compound  symmetry  case  theory  result
Cu3Ag3Al2  Pmm2  1 + 1 superlattice  PBEsol  S-wave velocity of the polycrystalline material 2.274 km s⁻¹; elastic Debye temperature θD 314.4 K
tetragonal Hf2AuIn  I4/mmm, #139  -  PET-OMat-S (machine-learned potential)  K0 115 GPa